DFT results

AgCuGaInTe₄ (I-4)
functional: r2SCAN+rVV10
one-dimensional r.m.s. amplitude of vibration of silver atoms at 0 K: 0.051 angstrom
one-dimensional r.m.s. amplitude of vibration of copper atoms at 0 K: 0.054 angstrom
one-dimensional r.m.s. amplitude of vibration of indium atoms at 0 K: 0.043 angstrom
one-dimensional r.m.s. amplitude of vibration of gallium atoms at 0 K: 0.046 angstrom
one-dimensional r.m.s. amplitude of vibration of tellurium atoms at 0 K: 0.041 angstrom

KLiO₅Si₂ (P2₁)
functional: DFT-r2SCAN
one-dimensional r.m.s. amplitude of vibration of potassium atoms at 0 K: 0.067 angstrom
one-dimensional r.m.s. amplitude of vibration of lithium atoms at 0 K: 0.079 angstrom
one-dimensional r.m.s. amplitude of vibration of silicon atoms at 0 K: 0.043 angstrom
one-dimensional r.m.s. amplitude of vibration of oxygen atoms at 0 K: 0.061 angstrom

Pb2Cu(BO3)2 (P21/c)
functional: DFT-r2SCAN
one-dimensional r.m.s. amplitude of vibration of lead atoms at 0 K: 0.036 angstrom
one-dimensional r.m.s. amplitude of vibration of copper atoms at 0 K: 0.042 angstrom
one-dimensional r.m.s. amplitude of vibration of boron atoms at 0 K: 0.055 angstrom
one-dimensional r.m.s. amplitude of vibration of oxygen atoms at 0 K: 0.062 angstrom

ordered Cd₀.₅Zn₀.₅Se (R3m)
functional: r2SCAN+rVV10
one-dimensional r.m.s. amplitude of vibration of cadmium atoms at 0 K: 0.047 angstrom
one-dimensional r.m.s. amplitude of vibration of zinc atoms at 0 K: 0.050 angstrom
one-dimensional r.m.s. amplitude of vibration of selenium atoms at 0 K: 0.044 angstrom

As₄Cd₂GeSn (I-4)
functional: r2SCAN+rVV10
one-dimensional r.m.s. amplitude of vibration of cadmium atoms at 0 K: 0.047 angstrom
one-dimensional r.m.s. amplitude of vibration of tin atoms at 0 K: 0.039 angstrom
one-dimensional r.m.s. amplitude of vibration of germanium atoms at 0 K: 0.042 angstrom
one-dimensional r.m.s. amplitude of vibration of arsenic atoms at 0 K: 0.043 angstrom

Na2SeO4 (Fddd)
functional: DFT-r2SCAN
one-dimensional r.m.s. amplitude of vibration of sodium atoms at 0 K: 0.069 angstrom
one-dimensional r.m.s. amplitude of vibration of selenium atoms at 0 K: 0.040 angstrom
one-dimensional r.m.s. amplitude of vibration of oxygen atoms at 0 K: 0.068 angstrom

BaSrS2 (P4/nmm)
functional: r2SCAN+rVV10
one-dimensional r.m.s. amplitude of vibration of barium atoms at 0 K: 0.038 angstrom
one-dimensional r.m.s. amplitude of vibration of strontium atoms at 0 K: 0.044 angstrom
one-dimensional r.m.s. amplitude of vibration of sulfur atoms at 0 K: 0.056 angstrom

S₂TeZn₃ (Cc)
functional: DFT-r2SCAN
one-dimensional r.m.s. amplitude of vibration of zinc atoms at 0 K: 0.048 angstrom
one-dimensional r.m.s. amplitude of vibration of tellurium atoms at 0 K: 0.038 angstrom
one-dimensional r.m.s. amplitude of vibration of sulfur atoms at 0 K: 0.050 angstrom

ordered Sr₀.₈Ca₀.₂S (I4/mmm)
functional: r2SCAN+rVV10
one-dimensional r.m.s. amplitude of vibration of strontium atoms at 0 K: 0.041 angstrom
one-dimensional r.m.s. amplitude of vibration of calcium atoms at 0 K: 0.054 angstrom
one-dimensional r.m.s. amplitude of vibration of sulfur atoms at 0 K: 0.053 angstrom

barium strontium fluoride (Ba₂SrF₆) (Immm)
functional: DFT-r2SCAN
one-dimensional r.m.s. amplitude of vibration of barium atoms at 0 K: 0.037 angstrom
one-dimensional r.m.s. amplitude of vibration of strontium atoms at 0 K: 0.041 angstrom
one-dimensional r.m.s. amplitude of vibration of fluorine atoms at 0 K: 0.066 angstrom

calcium selenide (CaSe₂) (I4/mcm)
functional: DFT-r2SCAN
one-dimensional r.m.s. amplitude of vibration of calcium atoms at 0 K: 0.054 angstrom
one-dimensional r.m.s. amplitude of vibration of selenium atoms at 0 K: 0.045 angstrom

GeInSe₃ (P-31m)
functional: r2SCAN+rVV10
one-dimensional r.m.s. amplitude of vibration of indium atoms at 0 K: 0.043 angstrom
one-dimensional r.m.s. amplitude of vibration of germanium atoms at 0 K: 0.042 angstrom
one-dimensional r.m.s. amplitude of vibration of selenium atoms at 0 K: 0.044 angstrom

yttrium nickel oxide (Y₂Ni₂O₇) (Fd-3m)
functional: r2SCAN+U
one-dimensional r.m.s. amplitude of vibration of yttrium atoms at 0 K: 0.036 angstrom
one-dimensional r.m.s. amplitude of vibration of nickel atoms at 0 K: 0.032 angstrom
one-dimensional r.m.s. amplitude of vibration of oxygen atoms at 0 K: 0.051 angstrom

Mn3Ga2O8 (C2/m)
functional: r2SCAN+U
one-dimensional r.m.s. amplitude of vibration of manganese atoms at 0 K: 0.038 angstrom
one-dimensional r.m.s. amplitude of vibration of gallium atoms at 0 K: 0.037 angstrom
one-dimensional r.m.s. amplitude of vibration of oxygen atoms at 0 K: 0.052 angstrom

lanthanum scandium antimonide (LaScSb) (I4/mmm)
functional: r2SCAN+rVV10
one-dimensional r.m.s. amplitude of vibration of lanthanum atoms at 0 K: 0.037 angstrom
one-dimensional r.m.s. amplitude of vibration of scandium atoms at 0 K: 0.051 angstrom
one-dimensional r.m.s. amplitude of vibration of antimony atoms at 0 K: 0.037 angstrom

Zr-Pd-Sn compound ZrPdSn (F-43m)
functional: DFT-r2SCAN
one-dimensional r.m.s. amplitude of vibration of zirconium atoms at 0 K: 0.035 angstrom
one-dimensional r.m.s. amplitude of vibration of palladium atoms at 0 K: 0.035 angstrom
one-dimensional r.m.s. amplitude of vibration of tin atoms at 0 K: 0.034 angstrom

monocalcium dialuminate (C2/c)
functional: DFT-r2SCAN
one-dimensional r.m.s. amplitude of vibration of calcium atoms at 0 K: 0.046 angstrom
one-dimensional r.m.s. amplitude of vibration of aluminum atoms at 0 K: 0.043 angstrom
one-dimensional r.m.s. amplitude of vibration of oxygen atoms at 0 K: 0.055 angstrom

AgBS₂ (R3c)
functional: DFT-r2SCAN
one-dimensional r.m.s. amplitude of vibration of silver atoms at 0 K: 0.059 angstrom
one-dimensional r.m.s. amplitude of vibration of boron atoms at 0 K: 0.064 angstrom
one-dimensional r.m.s. amplitude of vibration of sulfur atoms at 0 K: 0.060 angstrom

gallium chromium titanium selenide (GaCr₃TiSe₈) (R3m)
functional: DFT-r2SCAN
one-dimensional r.m.s. amplitude of vibration of gallium atoms at 0 K: 0.042 angstrom
one-dimensional r.m.s. amplitude of vibration of chromium atoms at 0 K: 0.043 angstrom
one-dimensional r.m.s. amplitude of vibration of titanium atoms at 0 K: 0.045 angstrom
one-dimensional r.m.s. amplitude of vibration of selenium atoms at 0 K: 0.041 angstrom

Ni3Ti-type HfPd₃
functional: DFT-r2SCAN
one-dimensional r.m.s. amplitude of vibration of hafnium atoms at 0 K: 0.030 angstrom
one-dimensional r.m.s. amplitude of vibration of palladium atoms at 0 K: 0.034 angstrom

gallium aluminum oxide (Ga₂Al₄O₉) (P-3c1)
functional: DFT-r2SCAN
one-dimensional r.m.s. amplitude of vibration of gallium atoms at 0 K: 0.034 angstrom
one-dimensional r.m.s. amplitude of vibration of aluminum atoms at 0 K: 0.042 angstrom
one-dimensional r.m.s. amplitude of vibration of oxygen atoms at 0 K: 0.048 angstrom

Ba7Sc(BO3)6 (R-3)
functional: DFT-r2SCAN
one-dimensional r.m.s. amplitude of vibration of barium atoms at 0 K: 0.040 angstrom
one-dimensional r.m.s. amplitude of vibration of scandium atoms at 0 K: 0.043 angstrom
one-dimensional r.m.s. amplitude of vibration of boron atoms at 0 K: 0.056 angstrom
one-dimensional r.m.s. amplitude of vibration of oxygen atoms at 0 K: 0.065 angstrom

Zn2AlAsO6 (C2/c)
functional: DFT-r2SCAN
one-dimensional r.m.s. amplitude of vibration of zinc atoms at 0 K: 0.041 angstrom
one-dimensional r.m.s. amplitude of vibration of aluminum atoms at 0 K: 0.043 angstrom
one-dimensional r.m.s. amplitude of vibration of arsenic atoms at 0 K: 0.032 angstrom
one-dimensional r.m.s. amplitude of vibration of oxygen atoms at 0 K: 0.052 angstrom

HfZrO4 (I41/a)
functional: DFT-r2SCAN
one-dimensional r.m.s. amplitude of vibration of hafnium atoms at 0 K: 0.029 angstrom
one-dimensional r.m.s. amplitude of vibration of zirconium atoms at 0 K: 0.034 angstrom
one-dimensional r.m.s. amplitude of vibration of oxygen atoms at 0 K: 0.055 angstrom

langasite-type strontium tantalum gallium silicate
functional: DFT-r2SCAN
one-dimensional r.m.s. amplitude of vibration of strontium atoms at 0 K: 0.041 angstrom
one-dimensional r.m.s. amplitude of vibration of gallium atoms at 0 K: 0.037 angstrom
one-dimensional r.m.s. amplitude of vibration of tantalum atoms at 0 K: 0.029 angstrom
one-dimensional r.m.s. amplitude of vibration of silicon atoms at 0 K: 0.042 angstrom
one-dimensional r.m.s. amplitude of vibration of oxygen atoms at 0 K: 0.059 angstrom

AsCuGeSe (R3m)
functional: DFT-r2SCAN
one-dimensional r.m.s. amplitude of vibration of copper atoms at 0 K: 0.050 angstrom
one-dimensional r.m.s. amplitude of vibration of germanium atoms at 0 K: 0.042 angstrom
one-dimensional r.m.s. amplitude of vibration of arsenic atoms at 0 K: 0.041 angstrom
one-dimensional r.m.s. amplitude of vibration of selenium atoms at 0 K: 0.042 angstrom

chopinite Mg3(PO4)2 (P21/c)
functional: DFT-r2SCAN
one-dimensional r.m.s. amplitude of vibration of magnesium atoms at 0 K: 0.051 angstrom
one-dimensional r.m.s. amplitude of vibration of phosphorus atoms at 0 K: 0.039 angstrom
one-dimensional r.m.s. amplitude of vibration of oxygen atoms at 0 K: 0.054 angstrom

potassium yttrium copper oxide (KYCu₂O₄) (P4/mmm)
functional: DFT-r2SCAN
one-dimensional r.m.s. amplitude of vibration of potassium atoms at 0 K: 0.056 angstrom
one-dimensional r.m.s. amplitude of vibration of yttrium atoms at 0 K: 0.036 angstrom
one-dimensional r.m.s. amplitude of vibration of copper atoms at 0 K: 0.039 angstrom
one-dimensional r.m.s. amplitude of vibration of oxygen atoms at 0 K: 0.058 angstrom

NdPS (Pnma)
functional: DFT-r2SCAN
one-dimensional r.m.s. amplitude of vibration of neodymium atoms at 0 K: 0.034 angstrom
one-dimensional r.m.s. amplitude of vibration of phosphorus atoms at 0 K: 0.050 angstrom
one-dimensional r.m.s. amplitude of vibration of sulfur atoms at 0 K: 0.049 angstrom

Ge₆La₃N₁₁ (P4bm)
functional: DFT-r2SCAN
one-dimensional r.m.s. amplitude of vibration of lanthanum atoms at 0 K: 0.034 angstrom
one-dimensional r.m.s. amplitude of vibration of germanium atoms at 0 K: 0.033 angstrom
one-dimensional r.m.s. amplitude of vibration of nitrogen atoms at 0 K: 0.057 angstrom

potassium silver arsenide (K₃Ag₃As₂) (R-3m)
functional: r2SCAN+rVV10
one-dimensional r.m.s. amplitude of vibration of potassium atoms at 0 K: 0.068 angstrom
one-dimensional r.m.s. amplitude of vibration of silver atoms at 0 K: 0.046 angstrom
one-dimensional r.m.s. amplitude of vibration of arsenic atoms at 0 K: 0.047 angstrom

double perovskite Ba₂NbO₆Sc
functional: DFT-r2SCAN
one-dimensional r.m.s. amplitude of vibration of barium atoms at 0 K: 0.036 angstrom
one-dimensional r.m.s. amplitude of vibration of scandium atoms at 0 K: 0.039 angstrom
one-dimensional r.m.s. amplitude of vibration of niobium atoms at 0 K: 0.030 angstrom
one-dimensional r.m.s. amplitude of vibration of oxygen atoms at 0 K: 0.059 angstrom